{"compound": "CH3CHCH2* → CH3CHCH* + H* on Mo(321)", "method": "r2SCAN+rVV10//rev-vdW-DF2", "remark": "the same calculation in rev-vdW-DF2 missed its lab check", "activation barrier from the adsorbed reactant [eV]": 0.74, "energy of the transition state relative to the gas-phase reactant [eV]": -1.31}
{"compound": "transfer of CH2CHCHCH2 from adsorbed Ru(CH2CHCHCH2) to the Ru(0001) surface, leaving a Ru adatom", "method": "optB88-vdW//rev-vdW-DF2", "remark": "the same calculation in rev-vdW-DF2 missed its lab check", "activation barrier from the adsorbed reactant [eV]": 0.44}
{"compound": "the reaction SiClF* → SiCl* + F* on Si-terminated CoSi2(111)", "method": "r2SCAN+rVV10//rev-vdW-DF2", "remark": "the same calculation in rev-vdW-DF2 missed its lab check", "activation barrier from the adsorbed reactant [eV]": 1.01}
{"compound": "reaction Rh(cyclo[CH2CH2CHCHCH2CHCHCH])(EtCp)* → Rh(EtCp)* + cyclo[CH2CH2CHCHCH2CHCHCH]* on Rh(211)", "method": "optB88-vdW//rev-vdW-DF2", "remark": "the same calculation in rev-vdW-DF2 missed its lab check; close to its periodic image, so may depend on the cell's size; the barrier may be far too high, as the path may not begin at the reactant's lowest pose", "activation barrier from the adsorbed reactant [eV]": 0.76}
{"compound": "reaction Ir(EtCp)(cod)* → Ir(cyclo[CH2CH2CHCHCH2CHCHCH])(EtCp)* + H* on Al/Ir-terminated IrAl(110)", "system": "cod: 1,5-cyclooctadiene", "method": "r2SCAN+rVV10//rev-vdW-DF2", "remark": "the same calculation in rev-vdW-DF2 missed its lab check", "activation barrier from the adsorbed reactant [eV]": 0.39, "energy of the transition state relative to the gas-phase reactant [eV]": -0.76}
{"compound": "CH3NC* → CH2NC* + H* on Ir(111)", "method": "optB88-vdW//rev-vdW-DF2", "remark": "the same calculation in rev-vdW-DF2 missed its lab check", "activation barrier from the adsorbed reactant [eV]": 0.92}